Simulation summary

Task: estimate the HSE06 hybrid DFT result for a neutral Cs vacancy in Cs2PtCl4 (space group P4/mmm) (28-atom cell, from the pure elements) (remark: doubtful: it includes the strain energy of another functional's geometry).
Answer: defect formation enthalpy ΔH_f 5.12 eV

Q: What does PET-OMAD-S (machine-learned potential) give for a neutral Ga vacancy defect (site 7 of 7) in InGa₇PSb₇ (space group Cm, No. 8) (supercell size: 32 atoms, reference: pure elements)?
A: The defect formation enthalpy ΔH_f is 1.90 eV.

Task: estimate the r2SCAN+D3(BJ) result for a neutral Zn-on-Cd antisite (site 1 of 2) in MgCd2Zn3O6 (space group Pm) (24-atom cell, from the pure elements).
Answer: defect formation enthalpy ΔH_f -1.03 eV

Task: estimate the TM result for neutral H in an interstitial position in Ru₅Si₃ (space group P6₃/mcm, No. 193) (supercell of 32 atoms, under ruthenium-rich conditions) (remark: doubtful: it includes the strain energy of another functional's geometry).
Answer: defect formation enthalpy ΔH_f -0.09 eV

Task: estimate the AM05 result for a neutral P interstitial in Ga4Al3P3As4 (space group R3m) (42-atom cell, from the pure elements) (remark: doubtful: it includes the strain energy of another functional's geometry).
Answer: defect formation enthalpy ΔH_f 2.79 eV

Q: What does DFT (PBEsol) give for a neutral Ir-on-Ga antisite defect in Ir₇Ga (space group Fm-3m, No. 225) (supercell of 32 atoms, under gallium-rich conditions)?
A: The defect formation enthalpy ΔH_f is 0.61 eV.

Q: What does MACE-MPA-0 (machine-learned potential) give for a neutral K vacancy (site 2 of 2) in K2ZnBr4 (space group P21/m) (28-atom cell, from the pure elements)?
A: The defect formation enthalpy ΔH_f is 3.44 eV.

Q: What does MACE-MPA-0 (machine-learned potential) give for a neutral S vacancy (site 3 of 3) in CdS (space group R3m) (24-atom cell, S-rich)?
A: The defect formation enthalpy ΔH_f is 2.69 eV.